Computed values

The (001) facet of TlLaHfO4 (space group P4/nmm) was studied in r2SCAN+rVV10, where its electron affinity E_ea calculated with a semilocal XC functional equals 1.76 eV and its E_vac − E_VBM (semilocal DFT) equals 4.26 eV.
Within r2SCAN+rVV10, the (110) facet of PbMgCdO4 (space group Imma) is found to have an electron affinity E_ea calculated with a semilocal XC functional of 5.01 eV and an E_vac − E_VBM (semilocal DFT) of 6.25 eV.
Within r2SCAN+rVV10, the (10-11) facet of CaAs2O6 (space group P-31m) (remark: about 0.6 eV less on a face of like energy) is found to have an electron affinity E_ea calculated with a semilocal XC functional of 3.75 eV and an E_vac − E_VBM (semilocal DFT) of 8.26 eV.
Within r2SCAN+rVV10, the (100) facet of Ag2HgSiTe2Se2 (space group C2) is found to have an electron affinity E_ea calculated with a semilocal XC functional of 4.30 eV and an E_vac − E_VBM (semilocal DFT) of 4.91 eV.
Within r2SCAN+rVV10, the (110) facet of Ca3ZnO4 (space group P4/mmm) (remark: about 0.4 eV less on a face of like energy; the crystal distorts in a learned potential) is found to have an electron affinity E_ea calculated with a semilocal XC functional of 1.33 eV and an E_vac − E_VBM (semilocal DFT) of 4.34 eV.
The (10-14) facet of YCr(BO3)2 (space group R-3) was studied in r2SCAN+U+rVV10, where its electron affinity E_ea calculated with a semilocal XC functional equals 2.95 eV and its E_vac − E_VBM (semilocal DFT) equals 6.31 eV.
Within r2SCAN+rVV10, the (11-20) surface of LiNbO3-type ZnGeO3 (space group R3c) is found to have an electron affinity E_ea calculated with a semilocal XC functional of 5.59 eV and an E_vac − E_VBM (semilocal DFT) of 8.11 eV.
Within r2SCAN+rVV10, the (2-1-12) facet of SrSiTeO6 (space group P312) (remark: about 3.2 eV less on a face of like energy) is found to have an electron affinity E_ea calculated with a semilocal XC functional of 2.98 eV and an E_vac − E_VBM (semilocal DFT) of 7.33 eV.
The (0001) surface of AlS (space group P63/mmc) was studied in r2SCAN+rVV10, where its electron affinity E_ea calculated with a semilocal XC functional equals 4.31 eV and its E_vac − E_VBM (semilocal DFT) equals 5.87 eV.
The (011) surface of Cd2NiTeO6 (space group P21/c) was studied in r2SCAN+rVV10 (remark: about 1.3 eV more on a face of like energy), where its electron affinity E_ea calculated with a semilocal XC functional equals 4.35 eV and its E_vac − E_VBM (semilocal DFT) equals 5.81 eV.
Within r2SCAN+rVV10, the (001) facet of δ-SrSiO3 is found to have an electron affinity E_ea calculated with a semilocal XC functional of 0.88 eV and an E_vac − E_VBM (semilocal DFT) of 6.00 eV.
Within r2SCAN+rVV10, the (110) facet of MgGa2SiN4 (space group I-42m) (remark: from the mean of two faces 0.9 eV apart) is found to have an electron affinity E_ea calculated with a semilocal XC functional of 2.95 eV and an E_vac − E_VBM (semilocal DFT) of 6.10 eV.